| crystal | system | method | remark | result |
|---|---|---|---|---|
| AlN(0001) surface with three F atoms per four surface Al atoms | Al atom (bonded to 3 C, and to F of the surface) of intact adsorbed AlMe3, at a coverage of 1.00/nm² | r2SCAN on r2SCAN+rVV10 geometries | the slab has an unscreened polarization field; a bond of the surface opens | Bader atomic charge q(Al) in the electronic ground state 2.37 e; final-state Bader charge of Al, including the core-hole charge 2.52 e; adsorbate Bader electron gain in the core-hole state (overstates charge transfer) 0.21 |
| adsorbate-free Al(111) | surface Al atom (bonded to 6 Al, and to Cl and W of the adsorbate; 0.4 Å above the adsorbate-free surface's top heavy atom; one of 2 alike) beside intact adsorbed WCl5, at a coverage of 0.91/nm² | r2SCAN on r2SCAN+rVV10 geometries | may be in another magnetic state | Bader atomic charge q(Al) in the electronic ground state 0.71 e; final-state Bader charge of Al, including the core-hole charge -0.74 e; full span of initial-state Al 2p3/2 XPS shifts within the set of like atoms (highest − lowest) 0.34 eV |